{"compound": "Cs2ZnF5", "space_group": "P4/mmm", "system": "+2% biaxial strain in the (001) plane, other dimensions held", "method": "r2SCAN meta-GGA", "frequency of the lowest Γ-point optical mode (negative values denote imaginary frequencies) [cm⁻¹]": 51.89}
{"compound": "titanium monoarsenide", "space_group": "P-6m2", "system": "(0001) in-plane biaxial strain of -2%", "method": "HSE06 hybrid DFT", "frequency of the lowest Γ-point optical mode (negative values denote imaginary frequencies) [cm⁻¹]": 263.4}
{"compound": "Rh3P3I5F", "space_group": "P31m", "method": "PET-MAD-S 1.6+D3(BJ) (machine-learned potential)", "frequency of the lowest Γ-point optical mode (negative values denote imaginary frequencies) [cm⁻¹]": 41.62}
{"compound": "Na2Li4PSb", "space_group": "Pmm2", "method": "HISS+SOC", "frequency of the lowest Γ-point optical mode (negative values denote imaginary frequencies) [cm⁻¹]": 82.35}
{"compound": "CaBiN", "space_group": "Pmmn", "method": "PET-OMAD-S (machine-learned potential)", "frequency of the lowest Γ-point optical mode (negative values denote imaginary frequencies) [cm⁻¹]": 46.00}
{"compound": "hexagonal close-packed argon", "system": "at a pressure of 4 GPa", "method": "r2SCAN+D3(BJ)", "remark": "doubtful: two programs disagree under rVV10", "frequency of the lowest Γ-point optical mode (negative values denote imaginary frequencies) [cm⁻¹]": 71.90}
{"compound": "MgYNO", "space_group": "Pmc21", "method": "r2SCAN meta-GGA", "frequency of the lowest Γ-point optical mode (negative values denote imaginary frequencies) [cm⁻¹]": 111.0, "mean electronic dielectric constant ε∞": 4.568, "isotropically averaged refractive index n(λ → ∞)": 2.137}
{"compound": "Ti2Sn3S7Se3", "space_group": "P3m1", "system": "under uniaxial strain of +1.5% in the [11-20] direction, other dimensions fixed", "method": "r2SCAN+D3(BJ)", "frequency of the lowest Γ-point optical mode (negative values denote imaginary frequencies) [cm⁻¹]": 14.61}
{"compound": "SrCaNI", "space_group": "P6_3mc", "method": "r2SCAN meta-GGA", "frequency of the lowest Γ-point optical mode (negative values denote imaginary frequencies) [cm⁻¹]": 48.92, "mean electronic dielectric constant ε∞": 5.105, "isotropically averaged refractive index n(λ → ∞)": 2.259, "optical anisotropy Δn (ne − no)": 0.005}
{"compound": "Ti6IrPd", "space_group": "I4/mmm", "method": "DFT (PBEsol)", "frequency of the lowest Γ-point optical mode (negative values denote imaginary frequencies) [cm⁻¹]": 104.4, "basal-plane resistivity due to electron-phonon scattering at 300 K [μΩ-cm]": 59.23, "c-axis electron-phonon resistivity at 300 K [μΩ-cm]": 101.9, "dimensionless electron–phonon coupling λel-ph": 0.778, "average distance an electron travels between collisions at 300 K [nm]": 1.927}
{"compound": "In4N3Sb", "space_group": "P3m1", "method": "DFT (PBEsol)", "frequency of the lowest Γ-point optical mode (negative values denote imaginary frequencies) [cm⁻¹]": 16.22}
{"compound": "V4W", "space_group": "R-3m", "system": "at a pressure of 12 GPa", "method": "DFT (PBEsol)", "frequency of the lowest Γ-point optical mode (negative values denote imaginary frequencies) [cm⁻¹]": 198.6}
{"compound": "Pd2P", "space_group": "Fm-3m", "method": "SG4", "frequency of the lowest Γ-point optical mode (negative values denote imaginary frequencies) [cm⁻¹]": 169.6}
{"compound": "WRu2Zn", "space_group": "Fm-3m", "method": "vdW-DF-cx", "frequency of the lowest Γ-point optical mode (negative values denote imaginary frequencies) [cm⁻¹]": 140.2}
{"compound": "IrPt", "space_group": "Pmma", "system": "at the lattice parameters of CoPt", "method": "MACE-MPA-0 (machine-learned potential)", "frequency of the lowest Γ-point optical mode (negative values denote imaginary frequencies) [cm⁻¹]": 105.2}
{"compound": "Ga6AsP2Sb3", "space_group": "C2/m", "method": "PET-OMAD-S (machine-learned potential)", "frequency of the lowest Γ-point optical mode (negative values denote imaginary frequencies) [cm⁻¹]": 38.24}
{"compound": "SrCdSbH", "space_group": "P3m1", "method": "MACE-MPA-0 (machine-learned potential)", "frequency of the lowest Γ-point optical mode (negative values denote imaginary frequencies) [cm⁻¹]": 92.76}
{"compound": "Ir3In", "space_group": "Pm-3m", "system": "at the lattice parameters of Pt3In", "method": "optB86b-vdW", "frequency of the lowest Γ-point optical mode (negative values denote imaginary frequencies) [cm⁻¹]": 76.30}
{"compound": "ZnMoN2", "space_group": "P6_3mc", "method": "r2SCAN meta-GGA", "frequency of the lowest Γ-point optical mode (negative values denote imaginary frequencies) [cm⁻¹]": 56.62}
{"compound": "CdSnPAs", "space_group": "I2_12_12_1", "system": "(100) in-plane biaxial strain of +1%", "method": "PET-OMAD-S (machine-learned potential)", "frequency of the lowest Γ-point optical mode (negative values denote imaginary frequencies) [cm⁻¹]": 50.98}
{"compound": "AlB2Sb3", "space_group": "P3m1", "method": "DFT (PBEsol)", "frequency of the lowest Γ-point optical mode (negative values denote imaginary frequencies) [cm⁻¹]": 49.36}
{"compound": "Ga7As5Sb2", "space_group": "I-4m2", "method": "DFT (PBEsol)", "frequency of the lowest Γ-point optical mode (negative values denote imaginary frequencies) [cm⁻¹]": 40.57, "orientation-averaged phonon thermal conductivity at 300 K [W/(m·K)]": 16.84, "in-plane (⊥ c) lattice thermal conductivity at 300 K [W/(m·K)]": 19.48, "lattice thermal conductivity (κxx + κyy + κzz)/3 at 300 K with one isotope per element [W/(m·K)]": 17.10}
{"compound": "InAl4N5", "space_group": "R-3m", "method": "r2SCAN meta-GGA", "frequency of the lowest Γ-point optical mode (negative values denote imaginary frequencies) [cm⁻¹]": 122.3, "orientation-averaged phonon thermal conductivity at 300 K [W/(m·K)]": 18.37, "in-plane (⊥ c) lattice thermal conductivity at 300 K [W/(m·K)]": 21.50, "c-axis lattice thermal conductivity at 300 K [W/(m·K)]": 12.13, "lattice thermal conductivity (κxx + κyy + κzz)/3 at 300 K with one isotope per element [W/(m·K)]": 18.39}
{"compound": "AgAlSiSe4", "space_group": "I-4", "system": "ε_[001] = -2%, uniaxial", "method": "r2SCAN meta-GGA", "frequency of the lowest Γ-point optical mode (negative values denote imaginary frequencies) [cm⁻¹]": 49.70, "mean electronic dielectric constant ε∞": 6.225, "isotropically averaged refractive index n(λ → ∞)": 2.495, "optical anisotropy Δn (ne − no)": -0.066}